CaHf(PO4)2 [C2/m, #12]; DFT-HSE06; formation enthalpy: -2.95 eV per atom
Cu2ScInO4 [P2/m]; the study of doping limits (r2SCAN, against HSE06's band edges); p-type pinning level E_pin − E_VBM: -0.29 eV
Sb9Te [R-3m, #166]; r2SCAN+D4; surface energy γ of the lowest-energy face in its most stable termination: 0.06 J/m²; work function ϕ of the energetically favoured termination of the easiest-to-form crystal face: 5.12 eV
Ag8PbMg16CdGa6S32 [P222, #16], (110) surface; DFT-r2SCAN (remark: may be polar); γ_surf: 0.58 J/m²